DFT results

Zr2Se3 [C2/m, No. 12] by DFT-r2SCAN => shear modulus 42.2 GPa, E-modulus 106 GPa, Poisson's ratio σ 0.25, ρ 5.99 g/cm3, B 70.9 GPa, universal anisotropy index A^U 0.78
MnAgAu [I4mm] by DFT-r2SCAN => elastic constant C11 121 GPa, elastic constant C12 116 GPa, elastic constant C13 96.9 GPa, elastic constant C33 159 GPa, elastic constant C44 58.7 GPa, elastic constant C66 84.4 GPa
NiCoZr3 [C2/m, No. 12] by DFT-r2SCAN => average Bader volume per Zr atom 16.6 Å3, average Bader volume per Co atom 19.3 Å3, average Bader volume per Ni atom 19.7 Å3
Au5SnSi [P4/mmm] by DFT-r2SCAN => heat of formation 0.0 eV atom⁻¹